crystal  space group  case  theory  remark  result
HfMnO4  P2/c  -  PBEsol  not the ground state  energy of formation -2.60 eV/atom
Al4Cu3  R-3m  -  HSE06  -  density of states within about 0.2 eV of the Fermi level 0.258 states/eV per atom
beta-indium monoselenide  P63/mmc  Cd on the In site, 1/16 substitution  TASK  doubtful: the moment doesn't fit the electron count, so bands are partly filled on this k-mesh  net spin moment of the cell 0.556 μB; largest spin moment on one atom 0.038 μB
HfPtS3Se  Pm  2D form, 1 layer thick  HSE03  doubtful  electron affinity 5.04 eV